{"formula": "Mg2ZnTe3", "sg": "Cc", "xc": "HSE", "volume [Å³/atom]": 32.1}